First-principles data

With r2SCAN+rVV10//rev-vdW-DF2, we obtain for Ti(CH2)Cl3 adsorbed on the Al-terminated (110) surface of γ-TiAl (remark: the same calculation in rev-vdW-DF2 missed its lab check; the slab's lower magnetic state isn't used) a formation energy (against Ti(s), CH4(g), HCl(g) and H2(g)) of -4.97 eV.

Calculations on SiH3SiH(ads) on CoSi2(111) with Si termination with optB88-vdW//rev-vdW-DF2 (remark: the same calculation in rev-vdW-DF2 missed its lab check) yield a formation energy (against SiH4(g) and H2(g)) of -0.81 eV.

Calculations on CH3CH2CH2CH2 adsorbed on Si-terminated ZrSi2(021) (axes c < a < b) with optB88-vdW//rev-vdW-DF2 (remark: the same calculation in rev-vdW-DF2 missed its lab check) yield a formation energy (against CH4(g) and H2(g)) of 1.35 eV.

With optB88-vdW//rev-vdW-DF2, we obtain for surface-bound CH2C on PtSi (011) in the b < a < c axis setting, Si-terminated (remark: the same calculation in rev-vdW-DF2 missed its lab check; the surface itself rearranges) a formation energy (against CH4(g) and H2(g)) of 2.97 eV.

With DFT-HSE06, we obtain for an O vacancy with one H inside, in amorphous InZnO (cation ratio In:Zn = 5:1) (mean over sites, Fermi level at the conduction band minimum, against ½O2 and ½H2) (remark: a learned potential made the glass; not checked against measurements; some of its traps are shallow in r2SCAN, and may ionise in a larger cell) a formation energy (charge -1) of 4.64 eV.

With r2SCAN+rVV10//rev-vdW-DF2, we obtain for SiHI adsorbed on the Ni/Si-terminated NiSi(111) surface (remark: the same calculation in rev-vdW-DF2 missed its lab check) a formation energy (against SiH4(g), HI(g) and H2(g)) of -1.87 eV.

With rev-vdW-DF2, we obtain for Ti(CH3C(CH3)O) adsorbed on N/Ti-terminated TiN(100) (remark: this method missed its lab check) a formation energy (against Ti(s), CH4(g), H2O(g) and H2(g)) of 2.46 eV.

Calculations on the cyclo[C(CC)CCHCHCHCH] surface species on molybdenum (111) with rev-vdW-DF2 (remark: this method missed its lab check) yield a formation energy (against CH4(g) and H2(g)) of 7.02 eV.

With optB88-vdW//rev-vdW-DF2, we obtain for OH adsorbed on Rh(111) already carrying 6.0 CO adsorbates per square nanometre (surface cell area 1.01 nm²) (remark: the same calculation in rev-vdW-DF2 missed its lab check on clean surfaces) a formation energy (against H2O(g) and H2(g)) of -0.10 eV and a change in adsorption energy from the clean surface (positive if weaker) of -0.05 eV.

With RPBE//rev-vdW-DF2, we obtain for Hf(NH3)Cl2 adsorbed on the Hf/N-terminated HfN(100) surface (remark: the same calculation in rev-vdW-DF2 missed its lab check; the program warned about an electronic state) a formation energy (against Hf(s), HCl(g), NH3(g) and H2(g)) of -4.04 eV.

Calculations on NiO(EtCp) adsorbed on Ni(111) with RPBE//rev-vdW-DF2 (remark: the same calculation in rev-vdW-DF2 missed its lab check) yield a formation energy (against Ni(s), CH4(g), H2O(g) and H2(g)) of 8.56 eV.

Calculations on CHNH2 adsorbed on the Co/Si-terminated CoSi(100) surface with RPBE//rev-vdW-DF2 (remark: the same calculation in rev-vdW-DF2 missed its lab check) yield a formation energy (against CH4(g), NH3(g) and H2(g)) of 1.50 eV.